Q: What does PBE give for Ba2Pb2Zr3NbO12 [I4mm] (remark: doubtful: it includes the strain energy of another functional's geometry)?
A: The formation energy per atom is -2.72 eV/atom.

Q: What does MACE-MPA-0 (machine-learned potential) give for ZnCdTi3O8 [R3m]?
A: The mean atomic volume is 12.5 A^3/atom.

Q: What does PBE give for the (0001) surface of MnFe2 [P-3m1] (7.3 Å film) (remark: doubtful)?
A: The surface formation energy is 2.70 J/m2.

Q: What does PBEsol+D3(BJ) give for the (100) surface of MgCdSe2 [Pmn21] (8.5 Å film)?
A: The computed direct band gap is 2.005 eV.

Q: What does LDA give for a sheet of Re3S4Cl [P-1] (2 layers)?
A: The conduction band minimum below the vacuum level is 5.53 eV.

Experiment gives SrCd (Pm-3m) a = 4.011 Å (CsCl type).
Task: estimate the r2SCAN result for SrCd [Pm-3m].
Answer: lattice constant a 4.041 Å, D_calc 5.033 g cm⁻³, mean nearest-neighbour distance 3.500 Å and separation of the closest pair of atoms 3.500 Å

Q: What does LDA give for a neutral N interstitial in Zr4CN3 [Pmmm] (32-atom cell, from the pure elements) (remark: doubtful: it includes the strain energy of another functional's geometry)?
A: The energy of formation is 1.35 eV.

Task: estimate the PBEsol result for V_Ni[0] (next to 4 Ni, 4 Pd and 4 Pt) in FePtPd2Ni4 [P4mm] (calculated in a cell of 32 atoms).
Answer: density of electronic states g(E) within roughly 0.4 eV on either side of the Fermi level 1.185 states/eV per atom, near-EF spin polarization -43.06 %, net spin magnetization integrated over the cell 25.38 μ_B and highest spin moment of any atom 2.940 μ_B

Task: estimate the PBE result for V_O[0] in Cu2O [Pn-3m] (calculated in a cell of 48 atoms).
Answer: mean outward relaxation of the nearest neighbours around the defect -0.329 Å and largest atomic shift in the host crystal 0.329 Å

Q: What does LDA give for GaAlNP [R3m]?
A: The VRH shear modulus G is 55.14 GPa, the modulus of elasticity (Hill average) is 142.5 GPa, the elastic stiffness c11 is 182.6 GPa, the elastic stiffness c12 is 75.19 GPa, the elastic stiffness c13 is 65.65 GPa and the elastic stiffness c33 is 261.1 GPa.

Q: What does PBEsol give for ordered Ta0.5Nb0.5Sb(010) surface [Imm2] (t_film = 5.6 Å)?
A: The work function is 4.25 eV.

Q: What does LDA give for a sheet of Sn2GeS2Se4 [Cm] (1 layer)?
A: The electron band mass is 0.34 mₑ.

Task: estimate the PBE result for LiRh2Si2 [P4/mbm].
Answer: density of electronic states g(E) within roughly 0.4 eV on either side of the Fermi level 0.264 states/eV per atom

Q: What does r2SCAN give for V_Cd[0] (next to 4 Se) in Cd3SSe2 [I-4m2] (30-atom cell, chemical potentials of the pure elements)?
A: The energy of formation is 3.92 eV.

Q: What does PBE+D3(BJ) give for a sheet of tetragonal FeTe [P4/nmm] (3 layers)?
A: The mean nearest-neighbour distance is 2.553 Å, the vertical distance between the top and bottom atoms is 16.42 Å and the mean interlayer distance is 6.369 Å.

Task: estimate the PBEsol result for TiWGe2Si2(110) surface [F222] (t_film = 8.2 Å).
Answer: mean nearest-neighbour distance 2.525 Å, slab thickness between the outermost nuclei 7.850 Å and separation of the closest pair of atoms 2.477 Å